DFT results

Calculations on Cu solute in VN [No. 187] (rich limits set by the pure elements or spontaneous vacancies, ignoring other compounds) with RPBE on r2SCAN geometries (remark: the same calculation in r2SCAN missed its lab check; this route is in doubt) yield an equilibrium activation energy for diffusion by the V vacancy mechanism, relative to its most stable site (V-rich limit) of 5.97 eV, an equilibrium activation energy Q for diffusion via N vacancies in the V-rich limit, measured from its lowest-energy site of 4.56 eV, an equilibrium activation energy Q for diffusion via V vacancies in the N-rich limit, measured from its lowest-energy site of 4.03 eV and an equilibrium activation energy Q for diffusion via N vacancies in the N-rich limit, measured from its lowest-energy site of 10.39 eV.